B2 thallium bromide by r2SCAN => elastic shear modulus 10 GPa, Young's modulus of elasticity 27 GPa [lab value: shear modulus 8.8 GPa, Young's modulus 23 GPa]
RaH$_{2}$ (P4/nmm) by r2SCAN => calculated minimum direct energy gap 3.71 eV
Ca$_{2}$La$_{3}$Ge$_{3}$ (P6$_{3}$/mcm) by PBEsol => site magnetic moment (max.) 0.06 μB, magnetization 0.03 T, magnitude of the spin polarisation P at the Fermi energy 12 %
SrMgBiH (P-3m1) by r2SCAN => ΔH$_{f}$ -0.68 eV atom⁻¹
K2SrZn2O4 (C2/m) by an independent-particle absorption spectrum (r²SCAN, shifted to HSE06's gap) => 589 nm birefringence 0.111, index of refraction at 589 nm 1.80, calculated absorption onset relative to the band gap 0.08 eV
ReAlSi (P4/nmm) by r2SCAN => density 9.89 g/cm3, energy relative to competing phases -126 meV atom⁻¹, crystal binding energy relative to isolated atoms 5.79 eV atom⁻¹
ordered CuAs$_{1.5}$P$_{0.5}$ (P-1) by r2SCAN (remark: without LO-TO splitting) => highest-frequency Γ mode without LO–TO splitting 448 cm-1
SrSn$_{2}$P$_{2}$ (P-3m1) by HSE06 => magnetic moment per atom 0.00 μB/atom